Task: estimate the r2SCAN result for the point defect Re$_{\mathrm{Al}}$ in sapphire (Al$_2$O$_3$).
Answer: nearest-neighbour Re–O distance, charge state +4 1.81 angstrom, rhenium displacement from the lattice site in the +4 charge state 0.07 angstrom, nearest-neighbour Re–O distance, charge state +3 1.83 angstrom, rhenium displacement from the lattice site in the +3 charge state 0.05 angstrom, nearest-neighbour Re–O distance, charge state +2 1.91 angstrom and rhenium displacement from the lattice site in the +2 charge state 0.03 angstrom

Task: estimate the B2GP-PLYP-D3(BJ)//ωB97X-D3(BJ) result for the gas-phase dissociative electron attachment e⁻ + GeMeF → GeF + CH3⁻ (remark: not checked against measurements).
Answer: 0 K thermochemical limit for the reaction 2.78 eV

Q: What does r2SCAN give for As1 B2 Ir5 Mg2 (#127) (r2SCAN-relaxed structure)?
A: The average Fermi velocity is 6.19 ×10⁵ m/s.

Task: estimate the rev-vdW-DF2 result for the surface reaction SiClOCH(CH$_3$)$_2$(ad) → CH$_3$CH(CH$_3$)O(ad) + SiCl(ad) on Si-terminated TiSi$_2$(021) (C49 phase, axis order a < c < b).
Answer: TS O···Si distance (bond cleavage) 2.27 angstrom, magnitude of the imaginary frequency at the transition state in the rigid-slab approximation 170 cm^-1, q$_{Bader}$(ads) at the TS -0.76 e and E$_{ZPE}$(TS) − E$_{ZPE}$(IS) -0.03 eV

Task: estimate the ωB97M-V/SMD//B3LYP-D4 with no outer waters result for aqueous-phase [Cr(HO$_2$)$_3$(H$_2$O)$_3$] (octahedral, quartet, ligand bound by 3 O, protonated at O ×3; ligand, in any protonation state: peroxide).
Answer: intrinsic atomic orbital partial charge on chromium 1.45 e, average charge of one HO$_2$ ligand from intrinsic atomic orbital analysis -0.58 e, average net charge per water ligand from IAO population analysis 0.10 e, most positive IAO partial charge among the hydrogen atoms 0.433 e and net spin population (α − β) on Cr 2.93

Task: estimate the PBEsol result for tetragonal ZrO$_2$:La,Nb (P42/nmc, 6.25% La and 6.25% Nb relative to all cations) (stress-free, Zr$_{28}$La$_2$Nb$_2$O$_{64}$ SQS supercell, one configuration) (remark: the same calculation in r2SCAN+rVV10 missed its lab check).
Answer: energy referenced to the polar Pca21 structure 1.9 meV per formula unit

Q: What does r2SCAN+rVV10 give for the reaction SiH3* → SiH2* + H* (decomposition of an adsorbed fragment; the group's H moves to a surface Si atom that is three or more bonds from its site, and its Si atom bonds to a surface Si atom that is two bonds from its site) at the two atoms of one dimer (Si-SiH3 and Si-H) on otherwise clean Si(001)-2×1 with one P atom at the nearest like top-layer site not bonded to the site (2.36 nm² simulation cell) (remark: a bare dimer is flat rather than buckled in some state)?
A: The zero-point energy correction to the activation energy is -0.09 eV and the zero-point energy correction to the reaction energy is 0.02 eV.

Task: estimate the r2SCAN+rVV10 result for O2 adsorbed on fluorinated wurtzite ZnO(10-10), with 11.9 F per nm² (coverage 0.75 per nm², intact) (remark: not checked against measurements; the surface is metastable, as it has a lower form).
Answer: energy of adsorption, negative when adsorption is favorable -0.19 eV

Q: What does r2SCAN give for one H atom captured by the C monovacancy in C1 Hf1 (#225) (H coordinated by 6 Hf) (remark: not checked against measurements)?
A: The E$_b$ of interstitial H to the vacancy (no ZPE, E$_b$ > 0 for attraction) is 1.73 eV and the ZPE-corrected binding energy of interstitial hydrogen to the vacancy (positive for attraction) is 1.90 eV.

Q: What does transition-state theory on r2SCAN+rVV10 (no better than guessing on published processes) give for the initial uptake of tricarbonyl(trimethylenemethane)ruthenium after the inhibitor benzaldehyde (100 Pa; a layer with a one-molecule gap in each cell wherever it stays) on pristine Ru(0001) against a methylated amorphous SiO$_2$ model of SiOCH bearing 2.8 Si-CH$_3$ and 1.4 OH groups per nm² (under 10 Pa of precursor) (remark: this method missed its lab check on sticking probabilities; first steps on ideal surfaces, not a film's selectivity; one patch of a glass that a learned potential made; the limits are for a further step that takes 1 s or no time; the slab may have a lower form; this approach missed its lab check on selectivity; uptake on Ru(0001) may be too high; uptake on SiOCH is rough)?
A: The lower bound on the uptake rate on Ru(0001) relative to that on SiOCH at 250 °C, as log10 is 8.1, the lower bound on the uptake rate on Ru(0001) relative to that on SiOCH at 350 °C, as log10 is 6.7, the maximum log10 ratio of uptake rates, Ru(0001) over SiOCH, at 250 °C (upper bound) is 9.5 and the maximum log10 ratio of uptake rates, Ru(0001) over SiOCH, at 350 °C (upper bound) is 10.0.

Task: estimate the scalar-relativistic r2SCAN result for the Sr + Hf system (two neutral atoms in free space) (state: lowest found, ratio: interaction energy / unscreened nuclear repulsion energy) (remark: not checked against measurements; lacks spin-orbit coupling, which matters here).
Answer: screening function at r = 1.1 Å 0.00401, screening function at r = 1.2 Å 0.00289, screening function at r = 1.3 Å 0.00208, screening function at r = 1.4 Å 0.00149, screening function at r = 1.5 Å 0.00108 and screening function at r = 1.6 Å 0.000772

Q: What does r2SCAN + Boltzmann transport with a constant mean free path give for Ge2 Ir1 Y1 (#71) (structure optimized with r2SCAN, axes chosen so that c > b > a) (remark: not checked against measurements)?
A: The Δρ$_⊥$/ρ$_0$ (orbital, averaged over three axes, Bλ = 100 T·nm) is 2.2 %, the Δρ$_⊥$/ρ$_0$ (orbital, averaged over three axes, Bλ = 1000 T·nm) is 48 %, the longitudinal orbital MR (three-axis average, field × mean free path = 100 T nm) is 0.94 % and the longitudinal orbital MR (three-axis average, field × mean free path = 1000 T nm) is 19 %.

Q: What does HSE06 (partly with r2SCAN force constants) give for zinc-blende GaP (F-43m)?
A: The maximum phonon frequency is 12.3 THz, the orientation-averaged slow shear wave velocity is 3.57 km s⁻¹, the angle-averaged fast transverse acoustic (FTA) wave speed is 4.04 km s⁻¹ and the direction-averaged v$_{LA}$ is 6.44 km s⁻¹.

Task: estimate the TASK result for body-centered tetragonal In (remark: not checked against measurements).
Answer: ballistic conductance per unit area across the (001) plane 1.06 ×10¹⁵ S/m², ballistic conductance per unit area across the (100) plane 0.965 ×10¹⁵ S/m², ballistic conductance per unit area across the (110) plane 1.04 ×10¹⁵ S/m², ballistic conductance per unit area across the (101) plane 1.01 ×10¹⁵ S/m², ballistic conductance per unit area across the (111) plane 1.02 ×10¹⁵ S/m² and orientation-averaged ballistic conductance per unit area 1.01 ×10¹⁵ S/m²

Task: estimate the r2SCAN result for iridium in place of an zirconium atom in amorphous ZrB$_2$ (site average) (remark: not checked against measurements; a learned potential made the glass).
Answer: formation energy of the substitutional atom, bulk Ir and Zr references 1.55 eV

Q: What does r2SCAN give for an O atom (bonded to 2 Ga and 1 Zn; 3.71 Å from the defect) at interstitial H (charge +1; as a hydroxyl; nearest metals In at 2.5 Å, Zn at 2.6 Å, In at 2.6 Å, Zn at 2.7 Å and Ga at 2.9 Å) in amorphous InGaZnO4 of low density (5.53 g/cm³) (remark: such values missed their lab check; a learned potential made the glass; includes a lasting rearrangement of the glass)?
A: The ¹⁷O quadrupolar coupling constant C_Q is 4.84 MHz and the EFG asymmetry parameter η is 0.32.

Q: What does r2SCAN+rVV10 give for a free-standing HfO$_2$ slab (parent phase: polar orthorhombic Pca21, orientation: (010), cation layers: 6) (c is the polar axis, 3 O exchanged for 2 N, 1× per 26 Å² on each surface) (remark: not checked against measurements)?
A: The eff. coordination no., cation layer 1 from the surface, avg. of both faces is 4.8, the eff. coordination no., cation layer 2 from the surface, avg. of both faces is 5.8 and the eff. coordination no., cation layer 3 from the surface, avg. of both faces is 6.8.

Task: estimate the r2SCAN+rVV10 result for an O vacancy near the SiO$_2$/Si$_{0.75}$Ge$_{0.25}$(001) interface, Si$_{0.75}$Ge$_{0.25}$ coherently strained to Si (0.9 Å into the Si0.75Ge0.25 from interface 1, total charge 0, reaction: Si-Si + H2O → Si-OH + H-Si) (remark: one path at one site in one model; not checked against measurements).
Answer: energy of the initial state with respect to the neutral site plus free H$_2$O -0.44 eV, apparent activation energy relative to the separated neutral site and gas-phase H$_2$O 0.52 eV and final-state energy on the reaction path, measured from the unreacted neutral site and isolated H$_2$O -1.08 eV

Q: What does binary-encounter-Bethe (BEB) theory on Hartree-Fock orbitals with an ωB97M-V threshold give for gaseous Se(SiMe3)2 (name: bis(trimethylsilyl)selenium) (remark: not checked against measurements)?
A: The Maxwellian-averaged ionization rate coefficient at an electron temperature of 2 eV is 9.3e-16 m³/s, the Maxwellian-averaged ionization rate coefficient at an electron temperature of 3 eV is 6.6e-15 m³/s, the Maxwellian-averaged ionization rate coefficient at an electron temperature of 5 eV is 4e-14 m³/s and the Maxwellian-averaged ionization rate coefficient at an electron temperature of 10 eV is 2e-13 m³/s.

Q: What does r2SCAN+rVV10 give for GeH4 adsorbed on bare RuAl(110) (coverage 1.00 per nm², reacted: split into GeH2 (on Ru) and 2 × H (on Ru), 2 Ge-H bonds opened)?
A: The q$_{Bader}$(adsorbate), summed over its original atoms is -0.71 e and the adsorption-induced work function change is 0.13 eV.

Q: What does r2SCAN+rVV10//rev-vdW-DF2 give for H$_2$O$_2$* → 2 OH* on CH$_3$C-precovered Rh(111) (6.0 CH$_3$C/nm²) (periodic surface cell of 1.01 square nanometres) (remark: the same calculation in rev-vdW-DF2 missed its lab check on clean surfaces' barriers; any barrier to entering the layer is left out; the slab's lower magnetic state isn't used)?
A: The apparent activation barrier, referenced to the gas-phase reactant is -0.66 eV.

Q: What does PBE0-D3(BJ)//ωB97X-D3(BJ) give for the gas-phase dissociative ionization e⁻ + TiCl(NH2) → TiCl⁺ + NH2 + 2 e⁻ (remark: not checked against measurements)?
A: The 0 K thermochemical limit for the reaction is 10.98 eV.

Task: estimate the r2SCAN result for the point defect Zr$_{\mathrm{i}}$ in diamond cubic Si (at the lowest point of the migration energy curve) (remark: this method missed its lab check).
Answer: isotropic elastic dipole in charge state +1 with the Fermi level at the VBM (positive for lattice expansion) 9.8 eV

Q: What does PBE0-D3(BJ)//ωB97X-D3(BJ) give for gas-phase negative ion formation via e⁻ + HfF$_2$Cl → HfFCl⁻ + F (remark: not checked against measurements)?
A: The 0 K thermochemical limit for the reaction is 5.64 eV.